{"compound": "MgO", "space_group": "Fm-3m", "system": "Sc on Mg's site next to a vacancy of Mg, charge 0, spin 1/2, about Cs symmetry", "method": "DD-PBE0 on HSE06 geometries", "remark": "HSE06, which gave the structure, may spread the hole too far", "total spin-up minus spin-down population of the Mg atoms [electrons]": -0.01, "total spin-up minus spin-down population of the O atoms [electrons]": 1.01, "total spin-up minus spin-down population of the Sc atoms [electrons]": 0.00}